DFT results

- Zn4Ni5Te3O18 (space group C2/c), neutral O vacancy, O-rich: r2SCAN+U formation energy 2.97 eV
- La2Ag2Zn15 (space group R-3m), neutral Zn vacancy, Zn-rich: DFT-r2SCAN formation energy 1.04 eV